Simulation summary

V3SnO8 (Immm)
functional: MACE-MPA-0 (machine-learned potential)
compression modulus: 222 GPa

AlCs2Br5 (P4/mmm)
functional: HSE
computed direct band gap: 3.844 eV